Simulation summary

Rb$_{2}$CuV$_{2}$O$_{4}$(PO$_{4}$)$_{2}$ (space group P2$_{1}$/c); DFT-r2SCAN; average on-site harmonic force constant for rubidium: 31 N/m; average on-site harmonic force constant for copper: 228 N/m; average on-site harmonic force constant for vanadium: 720 N/m; average on-site harmonic force constant for phosphorus: 975 N/m; average on-site harmonic force constant for oxygen: 324 N/m
Sb$_{2}$S$_{3}$ (space group P$\bar{1}$); r2SCAN+rVV10; vib. free energy (50 K): 32 meV/atom; vib. free energy (100 K): 26 meV/atom; vib. free energy (200 K): 4 meV/atom; vib. free energy (298 K): -29 meV/atom; vib. free energy (600 K): -172 meV/atom; vib. free energy (1000 K): -420 meV/atom
MgGa2Te4 (space group I-4); r2SCAN and r2SCAN+rVV10 (remark: signs depend on the cell's orientation); electronic EO coefficient r$_{41}$^el: -4.61 pm/V; electronic EO coefficient r$_{63}$^el: -4.85 pm/V; electronic EO coefficient r$_{13}$^el: 1.25 pm/V; electronic EO coefficient r$_{51}$^el: 1.18 pm/V
LaCuO$_{2}$ (space group P6$_{3}$/mmc), negative charge carriers (e⁻); r2SCAN + spin-orbit coupling; Seebeck coefficient at 300 K and a carrier concentration of 1e+18 cm⁻³: -612 μV K⁻¹; Seebeck coefficient at 300 K and a carrier concentration of 1e+19 cm⁻³: -414 μV K⁻¹; Seebeck coefficient at 300 K and a carrier concentration of 1e+20 cm⁻³: -224 μV K⁻¹; Seebeck coefficient at 300 K and a carrier concentration of 1e+21 cm⁻³: -82 μV K⁻¹